First-principles data

1. amorphous Al2O3 with 7.2 OH per nm², reaction O-H* + Mo(PhEt)2 → O-Mo(PhEt)(PhEt·H)* (Mo(PhEt)2 = bis(ethylbenzene)molybdenum) at a full inhibitor layer of butylphosphonic acid (bound by BuPO3H2 + OH* → PC4H10O3* + H2O; 5.4 per nm²), less one molecule per cell,, 1.11 nm² cell, gas at 10 Pa: transition-state theory on rev-vdW-DF2//r2SCAN+rVV10 (remark: not checked against measurements; crowded by its periodic images; from a constrained structure, not a true saddle; one patch of a glass that a learned potential made; the reference layer relaxed to a lower form; the slab has a lower form; with estimated vibrations) log10 of the rate constant of the reaction from the adsorbed state in s⁻¹ (250 °C) -72.5